Bi<sub>2</sub>Te<sub>2</sub>S (R-3m, rhombohedral), 2D sheet, 2 layers by PBE+D3(BJ) -> nearest-neighbor distance averaged over all atoms 3.006 Å, geometric thickness (center to center of the outermost atoms) 16.85 Å, average interlayer distance d 9.814 Å
geikielite (MgTiO3) (R-3), (0001) surface, 9.2 Å film by DFT-r2SCAN -> nearest-neighbor distance averaged over all atoms 1.886 Å, film thickness measured between the outermost atomic centers 7.389 Å, minimum interatomic distance 1.836 Å